First-principles data

Task: estimate the r2SCAN+rVV10 result for ZrSb (P63/mmc).
Answer: electric field gradient (EFG) Vzz at zirconium nuclei -10.3 ×10²¹ V/m², electric field gradient asymmetry η at the zirconium nucleus 0.00, magnitude of the Zr quadrupole coupling constant 43.8 MHz, position of the highest-frequency peak in the zirconium NQR spectrum 13.1 MHz, electric field gradient (EFG) Vzz at antimony nuclei 2.84 ×10²¹ V/m² and electric field gradient asymmetry η at the antimony nucleus 0.00

Q: What does r2SCAN+rVV10 give for C13H11AgClN3 (P-1, #2)?
A: The electric field gradient (EFG) Vzz at silver nuclei is -25.0 ×10²¹ V/m², the electric field gradient asymmetry η at the silver nucleus is 0.29, the electric field gradient (EFG) Vzz at chlorine nuclei is 8.97 ×10²¹ V/m², the electric field gradient asymmetry η at the chlorine nucleus is 0.22, the magnitude of the Cl quadrupole coupling constant is 17.7 MHz and the position of the highest-frequency peak in the chlorine NQR spectrum is 8.93 MHz.

Task: estimate the DFT (r2SCAN) result for PrCr2Al20 (Fd-3m, #227).
Answer: electric field gradient (EFG) Vzz at praseodymium nuclei 0.00 ×10²¹ V/m², electric field gradient (EFG) Vzz at chromium nuclei -1.68 ×10²¹ V/m², electric field gradient asymmetry η at the chromium nucleus 0.00, magnitude of the Cr quadrupole coupling constant 6.10 MHz and position of the highest-frequency peak in the chromium NQR spectrum 3.05 MHz

Task: estimate the DFT (r2SCAN) result for Pd2Be (I4/mmm, #139).
Answer: electric field gradient (EFG) Vzz at palladium nuclei 1.20 ×10²¹ V/m², electric field gradient asymmetry η at the palladium nucleus 0.00, magnitude of the Pd quadrupole coupling constant 19.1 MHz, position of the highest-frequency peak in the palladium NQR spectrum 5.72 MHz, electric field gradient (EFG) Vzz at beryllium nuclei -0.05 ×10²¹ V/m² and electric field gradient asymmetry η at the beryllium nucleus 0.00

Task: estimate the DFT (r2SCAN) result for La2Sc4Sn3O2 (I4/mmm, #139).
Answer: electric field gradient (EFG) Vzz at lanthanum nuclei 1.51 ×10²¹ V/m², electric field gradient asymmetry η at the lanthanum nucleus 0.00, magnitude of the La quadrupole coupling constant 7.50 MHz, position of the highest-frequency peak in the lanthanum NQR spectrum 1.61 MHz, electric field gradient (EFG) Vzz at scandium nuclei -2.06 ×10²¹ V/m² and electric field gradient asymmetry η at the scandium nucleus 0.35

Task: estimate the DFT (r2SCAN) result for Y5Sc4 (I4/mmm, #139).
Answer: electric field gradient (EFG) Vzz at scandium nuclei -0.36 ×10²¹ V/m², electric field gradient asymmetry η at the scandium nucleus 0.91, magnitude of the Sc quadrupole coupling constant 1.89 MHz and position of the highest-frequency peak in the scandium NQR spectrum 0.369 MHz

Task: estimate the DFT (r2SCAN) result for Ca2In2Ga (C2/m).
Answer: electric field gradient (EFG) Vzz at gallium nuclei 2.05 ×10²¹ V/m², electric field gradient asymmetry η at the gallium nucleus 0.72, magnitude of the Ga quadrupole coupling constant 8.47 MHz and position of the highest-frequency peak in the gallium NQR spectrum 4.59 MHz

Task: estimate the r2SCAN+rVV10 result for K2Ag2SnS4 (P2/c, #13).
Answer: electric field gradient (EFG) Vzz at silver nuclei -11.0 ×10²¹ V/m², electric field gradient asymmetry η at the silver nucleus 0.82, electric field gradient (EFG) Vzz at tin nuclei -5.22 ×10²¹ V/m² and electric field gradient asymmetry η at the tin nucleus 0.69

Task: estimate the DFT (r2SCAN) result for La2Ni9Ge (Cmmm, #65).
Answer: electric field gradient (EFG) Vzz at lanthanum nuclei 7.06 ×10²¹ V/m², electric field gradient asymmetry η at the lanthanum nucleus 0.28, magnitude of the La quadrupole coupling constant 35.2 MHz, position of the highest-frequency peak in the lanthanum NQR spectrum 7.48 MHz, electric field gradient (EFG) Vzz at germanium nuclei -2.46 ×10²¹ V/m² and electric field gradient asymmetry η at the germanium nucleus 0.82

Q: What does DFT (r2SCAN) give for Sc4AsTe3 (I4/mmm, #139)?
A: The electric field gradient (EFG) Vzz at arsenic nuclei is -8.97 ×10²¹ V/m², the electric field gradient asymmetry η at the arsenic nucleus is 0.00, the magnitude of the As quadrupole coupling constant is 67.4 MHz and the position of the highest-frequency peak in the arsenic NQR spectrum is 33.7 MHz.

Task: estimate the r2SCAN+rVV10 result for NaPbInCl6 (P-31c, #163).
Answer: electric field gradient (EFG) Vzz at indium nuclei 0.15 ×10²¹ V/m², electric field gradient asymmetry η at the indium nucleus 0.00, magnitude of the In quadrupole coupling constant 2.79 MHz, position of the highest-frequency peak in the indium NQR spectrum 0.465 MHz, electric field gradient (EFG) Vzz at chlorine nuclei 12.4 ×10²¹ V/m² and electric field gradient asymmetry η at the chlorine nucleus 0.50

Task: estimate the r2SCAN+rVV10 result for TlPaCl6 (R-3, #148).
Answer: electric field gradient (EFG) Vzz at thallium nuclei 1.85 ×10²¹ V/m², electric field gradient asymmetry η at the thallium nucleus 0.00, electric field gradient (EFG) Vzz at protactinium nuclei 0.087 ×10²¹ V/m², electric field gradient asymmetry η at the protactinium nucleus 0.00, electric field gradient (EFG) Vzz at chlorine nuclei 4.16 ×10²¹ V/m² and electric field gradient asymmetry η at the chlorine nucleus 0.42

Q: What does DFT (r2SCAN) give for YCrFeSi2 (I-4m2, #119)?
A: The electric field gradient (EFG) Vzz at yttrium nuclei is -4.41 ×10²¹ V/m², the electric field gradient asymmetry η at the yttrium nucleus is 0.00, the electric field gradient (EFG) Vzz at chromium nuclei is 0.63 ×10²¹ V/m², the electric field gradient asymmetry η at the chromium nucleus is 0.00, the magnitude of the Cr quadrupole coupling constant is 2.30 MHz and the position of the highest-frequency peak in the chromium NQR spectrum is 1.15 MHz.

Q: What does DFT (r2SCAN) give for NaCe3GeS7 (P63, #173)?
A: The electric field gradient (EFG) Vzz at sodium nuclei is 0.41 ×10²¹ V/m², the electric field gradient asymmetry η at the sodium nucleus is 0.00, the magnitude of the Na quadrupole coupling constant is 1.02 MHz, the position of the highest-frequency peak in the sodium NQR spectrum is 0.510 MHz, the electric field gradient (EFG) Vzz at germanium nuclei is -2.08 ×10²¹ V/m² and the electric field gradient asymmetry η at the germanium nucleus is 0.00.

Q: What does DFT (r2SCAN) give for Sc6MoBi2 (P-62m, #189)?
A: The electric field gradient (EFG) Vzz at molybdenum nuclei is 12.0 ×10²¹ V/m², the electric field gradient asymmetry η at the molybdenum nucleus is 0.00, the magnitude of the Mo quadrupole coupling constant is 6.38 MHz, the position of the highest-frequency peak in the molybdenum NQR spectrum is 1.91 MHz, the electric field gradient (EFG) Vzz at bismuth nuclei is 0.35 ×10²¹ V/m² and the electric field gradient asymmetry η at the bismuth nucleus is 0.00.

Task: estimate the DFT (r2SCAN) result for V8N (P42/mnm).
Answer: electric field gradient (EFG) Vzz at nitrogen nuclei -1.88 ×10²¹ V/m², electric field gradient asymmetry η at the nitrogen nucleus 0.24, magnitude of the N quadrupole coupling constant 0.930 MHz and position of the highest-frequency peak in the nitrogen NQR spectrum 0.754 MHz

Task: estimate the r2SCAN+rVV10 result for ZrMo2O8 (P-3m1).
Answer: electric field gradient (EFG) Vzz at zirconium nuclei 2.36 ×10²¹ V/m², electric field gradient asymmetry η at the zirconium nucleus 0.00, magnitude of the Zr quadrupole coupling constant 10.0 MHz, position of the highest-frequency peak in the zirconium NQR spectrum 3.01 MHz, electric field gradient (EFG) Vzz at molybdenum nuclei 2.24 ×10²¹ V/m² and electric field gradient asymmetry η at the molybdenum nucleus 0.00

Q: What does r2SCAN+rVV10 give for CdSiSb2 (I-42d, #122)?
A: The electric field gradient (EFG) Vzz at cadmium nuclei is 3.69 ×10²¹ V/m², the electric field gradient asymmetry η at the cadmium nucleus is 0.00, the electric field gradient (EFG) Vzz at silicon nuclei is 0.19 ×10²¹ V/m², the electric field gradient asymmetry η at the silicon nucleus is 0.00, the electric field gradient (EFG) Vzz at antimony nuclei is -23.6 ×10²¹ V/m² and the electric field gradient asymmetry η at the antimony nucleus is 0.73.

Task: estimate the DFT (r2SCAN) result for LuNi2 Laves phase (Fd-3m, #227).
Answer: electric field gradient (EFG) Vzz at lutetium nuclei 0.00 ×10²¹ V/m², electric field gradient (EFG) Vzz at nickel nuclei -3.81 ×10²¹ V/m², electric field gradient asymmetry η at the nickel nucleus 0.00, magnitude of the Ni quadrupole coupling constant 14.9 MHz and position of the highest-frequency peak in the nickel NQR spectrum 7.46 MHz

Q: What does DFT (r2SCAN) give for CaRh3B2 (P6/mmm, #191)?
A: The electric field gradient (EFG) Vzz at boron nuclei is 0.09 ×10²¹ V/m², the electric field gradient asymmetry η at the boron nucleus is 0.00, the magnitude of the B quadrupole coupling constant is 0.090 MHz and the position of the highest-frequency peak in the boron NQR spectrum is 0.045 MHz.

Task: estimate the DFT (r2SCAN) result for Y2Co3AlGe4 (P-4m2).
Answer: electric field gradient (EFG) Vzz at yttrium nuclei 3.18 ×10²¹ V/m², electric field gradient asymmetry η at the yttrium nucleus 0.24, electric field gradient (EFG) Vzz at aluminum nuclei -0.23 ×10²¹ V/m², electric field gradient asymmetry η at the aluminum nucleus 0.00, magnitude of the Al quadrupole coupling constant 0.816 MHz and position of the highest-frequency peak in the aluminum NQR spectrum 0.245 MHz

Task: estimate the r2SCAN+rVV10 result for C18H18Cu3N18Na2O6 (P-1, #2).
Answer: electric field gradient (EFG) Vzz at sodium nuclei -1.25 ×10²¹ V/m², electric field gradient asymmetry η at the sodium nucleus 0.54, magnitude of the Na quadrupole coupling constant 3.15 MHz and position of the highest-frequency peak in the sodium NQR spectrum 1.65 MHz

Q: What does DFT (r2SCAN) give for TiV5Mn4 (P4/mmm, #123)?
A: The electric field gradient (EFG) Vzz at titanium nuclei is 1.98 ×10²¹ V/m², the electric field gradient asymmetry η at the titanium nucleus is 0.00, the magnitude of the Ti quadrupole coupling constant is 11.8 MHz and the position of the highest-frequency peak in the titanium NQR spectrum is 2.53 MHz.

Task: estimate the DFT (r2SCAN) result for Na5PbO4 (Pmmn, #59).
Answer: electric field gradient (EFG) Vzz at lead nuclei -5.81 ×10²¹ V/m² and electric field gradient asymmetry η at the lead nucleus 0.54